Ti3Cu4Si4 (Immm, #71) by PET-OMAD-S (machine-learned potential) → elastic Debye temperature 493.7 K
LaNi2Ga (R-3m) by PBEsol → elastic Debye temperature 272.2 K
CdZn3S2Te2 (P3m1, #156) by PBEsol → elastic Debye temperature 242.2 K
B5P2AsBi2 (P1, #1) by r2SCAN → elastic Debye temperature 545.3 K
NaLiAg4Cl6 (Cmmm, #65) by r2SCAN → elastic Debye temperature 183.5 K
Pd5Au3 (Cmmm, #65) by PET-MAD-S 1.6 (machine-learned potential) → elastic Debye temperature 212.1 K
SnSi2Ge3 (C2221) by PBEsol → elastic Debye temperature 366.3 K
Ti3Se (Cmcm) by PBEsol → elastic Debye temperature 440.0 K
V2Cu3Au (Pm, #6) by PET-OMat-S (machine-learned potential) → elastic Debye temperature 283.4 K
Sr2TaNbN2O4 (I4, #79) by HSE06 → elastic Debye temperature 516.0 K
ordered HgS0.75Te0.25 (Pmn2_1, #31) by PET-OMat-S (machine-learned potential) → elastic Debye temperature 148.9 K
MgCdSSe (Pm, #6) by PBEsol → elastic Debye temperature 229.3 K